| formula | symmetry | system | theory | remark | result |
|---|---|---|---|---|---|
| 4H-SiC | P63mc | S on C's site next to interstitial F, 4H polytype, charge +1, Cs symmetry | RPBE at r2SCAN's lattice | further local modes may be missing | average F–Si bond length over 3 bonds to the defect F 1.940 Å |
| SiH3Cl adsorbed on Si-terminated tetragonal MoSi2(112) precovered with 1.8 C6H6 per nm² | - | 1.65 nm² cell | r2SCAN+rVV10//rev-vdW-DF2 | the same calculation in rev-vdW-DF2 missed its lab check on clean surfaces | surface binding energy of the adsorbate, Eb (negative if bound) -0.42 eV |
| amorphous oxide of In and Zn in the atomic ratio 5:1 | - | In atom (bonded to 5 O; 2.48 Å from the defect) at an O vacancy holding one H (charge -1; as H on metal; the missing O was bonded to 4 In; nearest metals In at 1.7 Å, In at 2.4 Å, In at 2.4 Å, In at 2.8 Å and Zn at 3.4 Å) | HSE06 on r2SCAN geometries | such values missed their lab check, which had only other elements; a learned potential made the glass; metals trap two of the electrons, and in HSE06 such forms are almost never as stable as charge +1 | ¹¹⁵In quadrupolar coupling constant C_Q 181 MHz |
| InGaZnO₄ (amorphous, surface OH: 6.9 nm⁻²) | - | band of the bend of OH bonded to Hf and In (the higher in wavenumber of 2 such; one mode per cell) at the reacting site before the step O-H* + O-HfCl3* → (O)2HfCl2* + HCl (earlier: HfCl4 binds at O-H and loses Cl as HCl), 1.2 nm² per periodic cell | r2SCAN+rVV10 | not checked against measurements; one small patch, and a learned potential made the glass | infrared band strength per cell for out-of-plane polarisation 15 km/mol |
| amorphous oxide of In and Zn in the atomic ratio 2:1 | - | In atom (bonded to 6 O; 3.04 Å from the defect) at an O vacancy holding one H (charge -1; as H on metal; the missing O was bonded to 3 In; nearest metals In at 1.8 Å, In at 2.1 Å, In at 2.7 Å, In at 3.5 Å and In at 3.6 Å) | DFT-r2SCAN | such values missed their lab check, which had only other elements; a learned potential made the glass; it may ionize in a larger cell; metals trap two of the electrons, and in HSE06 such forms are almost never as stable as charge +1 | ¹¹⁵In quadrupolar coupling constant C_Q -243 MHz; quadrupolar asymmetry parameter ηQ 0.55 |
| reaction Rh(EtCp)(cod)* → Rh(cod)* + (EtCp)* on Rh(111) precovered with 1.3 (EtCp) per nm² | - | 1.57 nm² cell, cod: 1,5-cyclooctadiene | harmonic transition-state theory on rev-vdW-DF2 | this method missed its lab check on clean surfaces' barriers; the path may rise further; only an estimate, as no saddle converged; may be too fast, as any rise to the separated fragments isn't counted | lg(k_fwd/s⁻¹) at 200 °C 3.4; lg(k_fwd/s⁻¹) at 300 °C 5.0; lg(k_fwd/s⁻¹) at 400 °C 6.1 |
| B(OH)₂-OSi(OH)₃ + H₃O⁺ acid hydrolysis reaction in water (B-O cleavage, borosilicate glass cluster model) | - | microsolvated by 6 extra waters, 1 mol/L etchant, associative route | ωB97M-V/C-PCM//B3LYP-D4 | this method missed its lab check; probably too high, as the hydronium must stay beside the bond | Gibbs free energy of activation ΔG‡ at 25 °C for the greatest climb from the reactants or any previously reached minimum 61.2 kJ mol⁻¹; lg(k/s⁻¹) per bond from Eyring theory at 25 °C and c(etchant) = 1 mol/L 2.1 |
| wurtzite ZnO | - | molybdenum substitutional on zinc, total magnetic moment 1 μB for q = +3 and 2 μB for q = +2 | DD-r2SCAN | from an extrapolated curve; such barriers missed their lab check, and real ones can be far lower | classical thermal barrier for electron capture from the 1D configuration-coordinate model, starting charge state +3 0.18 eV |
| wurtzite BeO | P63mc | vacancy of Be, net spin 1 μB at charge -1 and 0 μB at charge -2 | HISS | this method missed its lab check | (-1/-2) CTL above the VBM 2.93 eV; (-1/-2) CTL below the CBM 7.91 eV |
| reaction CH3* → CH2* + H* on Si-terminated IrSi(011) (axes b < a < c) precovered with 8.9 CH3 per nm² | - | slab cell with a surface area of 1.57 nm² | rev-vdW-DF2 | this method missed its lab check on clean surfaces' barriers; the layer has a lower arrangement that the search missed | activation barrier relative to the adsorbed reactant 0.45 eV; Ea,rev (from separately adsorbed products) 0.99 eV; difference in gas-referenced transition-state energy between the covered and clean surfaces (covered − clean) 0.59 eV |
| second transition state in the aqueous oxidation of the Si-Ge bond of SiH(GeH3)2-GeH3 (a cluster model of SiGe) by H2O2 with HF | - | 3 further explicit waters, etchant at 1 mol/L, its parts already together, multistep oxidation; at this point: Ge-O forms, Si-Ge breaks, O-O breaks and 2 H transfers | ωB97M-V/SMD//B3LYP-D4 | - | Wiberg bond index of the Si–Ge bond to the leaving group 0.69; central Si atomic charge (IAO) 0.52 e; q_IAO(leaving Ge) 0.17 e |
| pristine Ta(110) | - | ordered monolayer of the thiol C11H25NS (R-SH → RS* + ½ H2, R = 11-aminoundecyl), areal density 4.35 nm⁻², 1-molecule supercell | optB88-vdW on rev-vdW-DF2 geometries | this kind of calculation missed its lab check; such changes were mostly too negative; noisy by about 0.05 eV; its size may be too small, as electrons may leak into the layer | work function shift relative to the uncoated surface -3.17 eV |
| bare TiO₂ anatase (001) | - | etch step ClF3(g) → ClF (near the surface, with no covalent bond to it) + 2 F (each on 1 Ti), with the surface's O-O formed, and Ti-O parted (ClF3 breaking its Cl-F bond), 1.28 nm² slab cell | r2SCAN+rVV10 | other bonds change too; the surface is metastable, as it has a lower form | reaction ZPE change, ΔZPE_rxn (product minus separated reactants) 0.01 eV |
| Al(N(CH₃)₂)2* + Ti(CH₃)Cl₃* → Al(N(CH₃)₂)2Cl* + Ti(CH₃)Cl₂* on the Al-terminated Al₃Ti(110) surface | - | - | optB88-vdW//rev-vdW-DF2 | this method puts whole depositions too far uphill | ΔrE for separately adsorbed species 0.02 eV |
| GeSe (amorphous) | - | reaction Ge-Se + H2O → Ge-OH + H-Se of one molecule with one Ge-Se bond, at one 2.43 Å bond picked for a low transition state, with the attacked Ge bonded to 2 Se and 2 Ge, and the leaving Se to 2 Ge at an angle of 94° to the bond, at the transition state | r2SCAN+rVV10 | a learned potential made the glass; the highest of 2 saddles | Bader charge on the attacked Ge atom 0.78 e; atoms-in-molecules (AIM) net charge of the leaving selenium -0.38 e; Bader effective charge of the O atom originating from the molecule -1.25 e; AIM charge on the hydrogen atom being transferred 0.22 e |
| V_N near the Si₂N₂O/Si(001) interface | - | d = 2.4 Å from interface 1 into a-Si₂N₂O, local coordination 3 × Si | DFT-HSE06 | one site in one model; one charge is only metastable; the defect moves or rebonds away from this site; this method missed its lab check; includes rebonding | mass-weighted atomic displacement on charge capture or emission, ΔQ (+1/0) 13.2 amu^½ Å |
| protonolysis reaction SiBr₃OCH₃(g) + CH₃OH(g) → SiBr₂(OCH₃)₂(g) + HBr(g) | - | - | ωB97X-D3(BJ) | - | molar activation entropy from infinitely separated reactants along the singlet reaction path at 1 bar and 298 K -180.8 J/(mol K); zero-point energy correction to the activation enthalpy from separated reactants (singlet pathway) 4.5 kJ mol⁻¹ |
| trigonal Ni₂Al₃ | No. 164 | manganese diffusion via vacancies, occupying the Ni lattice site, associated with a missing Ni atom | DFT-r2SCAN | this method missed its lab check; the whole cell distorts, so it may depend on the cell's size | activation energy of diffusion at a fixed vacancy concentration 2.50 eV |
| monoclinic HfO₂ | No. 14 | defect pair of a magnesium substitutional on hafnium and a zirconium substitutional on hafnium, charge -1, spin 1/2, about C1 symmetry, nucleus: O with 2 Hf at 2.16 to 2.23 Å and 1 Mg at 2.17 Å, with the most spin | DFT-HSE06 | this charge is never the stable one | ¹⁷O isotropic hyperfine coupling constant -44.4 MHz; ¹⁷O anisotropic hfi parameter (A∥ − a)/2 -127 MHz; ¹⁷O NQCC -15.1 MHz; electric field gradient asymmetry parameter 0.08; Voronoi atomic spin population ρ 0.868 electrons; atomic s spin population ρs (PAW sphere) 0.012 electrons |
| heavily doped BAs (F-43m) with 1.56% substitution of As by Si ([Si] = 5.7×10²⁰ cm⁻³) | - | regularly spaced neutral dopants, constrained to the pristine r2SCAN cell, no SO coupling | LAK on r2SCAN geometries | not checked against measurements | εv − εF 0.242 eV; Fermi level position below the conduction band minimum 1.916 eV |
| amorphous In-Ga-Zn oxide (In:Ga:Zn = 3:1:1) | - | random atom, defect-free | LAK ΔSCF on r2SCAN geometries | not checked against measurements; a learned potential made the glass | O 1s XPS binding-energy shift from the element's mean in the defect-free film (64-site average) -0.01 eV; O 1s core-level binding energy shift relative to the O average in the defect-free film (minimum over 64 sites) -0.73 eV; O 1s core-level binding energy shift relative to the O average in the defect-free film (maximum over 64 sites) 0.95 eV; 1σ spread of the O 1s core-level binding-energy shift over 64 sites 0.39 eV; chemical shift of the O 1s binding energy with respect to its average in the defect-free film, averaged over the 15 O atoms bound to 2 In and 1 Ga 0.01 eV; average O 1s binding energy shift of the 7 O atoms coordinated by 2 In, 1 Ga and 1 Zn, with respect to the O average in the defect-free film 0.19 eV |
| PtAl2 | Fm-3m | B migration by the interstitial mechanism, at rest B takes a site of Pt and pushes that atom out, at the highest saddle for diffusion in three dimensions, B next to 2 Al and 2 Pt | DFT-r2SCAN | - | lower vibrational energy ħω of B perpendicular to the migration path (host atoms fixed) 96 meV; ħω of B (stiffer of two modes perpendicular to the path, fixed host) 99 meV |
| gas-phase insertion MoH2(EtCp)2 + SiH2 → MoH(EtCp)2(SiH3) | - | - | PW6B95-D3(BJ)//ωB97X-D3(BJ) | the same calculation in ωB97M-V missed its lab check on activation energies | TS enthalpy at 298 K relative to separated reactants (singlet pathway, step 1 of 2) -112.6 kJ mol⁻¹ |
| α-cristobalite SiO₂(101) surface with 4.9 single silanol groups/nm² | - | reaction O-AlMe(OiPr)* + H2O2 → O-Al(OMe)(OiPr)* + H2O (oxidant's insertion; following O-H* + AlMe2(OiPr) → O-AlMe(OiPr)* + CH4; the grafted Al is bonded to one O and one OH of the surface), A_cell = 1.63 nm² | r2SCAN+rVV10 | not checked against measurements | barrier height ΔE‡ referenced to the adsorbed reactant state 1.17 eV; transition-state energy relative to the separated reactants 0.31 eV; Eb,rev from an intermediate state 4.70 eV |
| amorphous oxide of Ga and Zn in the atomic ratio 5:1 | - | O atom (bonded to 3 Ga; 2.82 Å from the defect) at interstitial H (charge -1; as a hydroxyl; nearest metals Ga at 2.3 Å, Ga at 2.5 Å, Ga at 2.6 Å, Zn at 2.7 Å and Ga at 2.9 Å) | HSE06 on r2SCAN geometries | such values missed their lab check; a learned potential made the glass; metals trap two of the electrons | NQCC C_Q for ¹⁷O 4.78 MHz |
| Zr at the Σ19 (331)[1-10] symmetric tilt grain boundary in fcc Cu | - | one solute atom per 1.11 nm² | DFT-PBEsol | the same calculation in r2SCAN missed its lab check | solute binding energy at the most stable site relative to a substitutional site in bulk Cu, negative if bound -0.75 eV |
| β-Ga2O3 | C2/m | Fe on Ga's site next to Ge on Ga's site, charge +1, spin 5/2, on the Ga site with 4 O at a mean 1.84 Å and the Ga site with 6 O at a mean 2.00 Å, about C1 symmetry, nucleus: O with 3 Ga at 1.87 to 2.09 Å and 1 Fe at 2.05 Å, 2.05 Å from the atom with the most spin | PBEsol on HSE06 geometries | - | ¹⁷O isotropic hyperfine coupling constant -9.94 MHz; ¹⁷O anisotropic hfi parameter (A∥ − a)/2 -2.92 MHz; ¹⁷O NQCC -2.57 MHz; Voronoi atomic spin population ρ 0.106 electrons |
| reaction Ni(CH2CHCH2)(Cp)* → Ni(CH2CHCH)(Cp)* + H* on Al-terminated NiAl(100) | - | - | harmonic transition-state theory on r2SCAN+rVV10//rev-vdW-DF2 | the same calculation in rev-vdW-DF2 missed its lab check on barriers; the barrier may be too low, as DFT didn't follow the whole path | lg(k_fwd/s⁻¹) at 200 °C 4.0; lg(k_fwd/s⁻¹) at 300 °C 5.5; lg(k_fwd/s⁻¹) at 400 °C 6.6; log₁₀(k_−1/s⁻¹), reverse step, per site with θ = 1 for each reacting adsorbate, T = 300 °C 1.8; reactive sticking coefficient at 300 °C (log10) 0.0 |
| amorphous oxide of In and Zn in the atomic ratio 1:3 | - | Zn atom (with a share of the trapped electrons; neighbours O at 1.91, 2.03 and 2.17 Å; nearest metal Zn at 2.55 Å; 1.9 Å from the defect) at an O vacancy holding one H (charge -1; as H on metal; the missing O was bonded to 1 In and 3 Zn; nearest metals Zn at 1.9 Å, Zn at 2.1 Å, Zn at 2.1 Å, In at 2.2 Å and Zn at 3.1 Å) | LAK ΔSCF on r2SCAN geometries | not checked against measurements; a learned potential made the glass; it may ionize in a larger cell; metals trap two of the electrons, and in HSE06 such forms are almost never as stable as charge +1; without the cell's charged background, about 0.2 eV higher per unit of positive charge | EB(Zn 2p) − ⟨EB(Zn 2p, defect-free film)⟩ -0.12 eV |
| zinc-blende GaP | No. 216 | lithium substitutional on gallium, charge -2, atom: P with 3 Ga at 2.31 Å and 1 Li at 2.35 Å, 2.3 Å from the defect | DFT-r2SCAN | - | net Bader charge on P in the ground state -0.89 e; Bader charge difference Δq of P (defective minus pristine crystal) -0.09 e |
| amorphous ZrO₂ on an amorphous SiO₂ substrate | - | Si atom (bonded to 1 H at 1.44 Å and 3 O at 1.60 to 1.64 Å; bonded to the added H; 3.0 Å into the amorphous SiO2 from the interface) at interstitial H (charge -1; 2.5 Å into the amorphous SiO2 from the interface) in a stack | HSE06 ΔSCF | atoms' shifts narrowly missed their lab check; one small model of the interface; the frozen core made Si's shifts 12% too large in test molecules; not converged with the cell's size | silicon 2p binding energy minus its average over the interior of the amorphous SiO₂ lacking the defect -1.07 eV |
| amorphous In-Ga oxide (In:Ga = 1:1) | - | Ga atom (bonded to 4 O at 1.83 to 1.89 Å) (the lower in coupling of 2 such), defect-free, quenched sample 8 | r2SCAN with semicore states | such values missed their lab check; a learned potential made the glass; the sign means little, as η is near 1 | ⁷¹Ga quadrupolar coupling constant C_Q -17.8 MHz |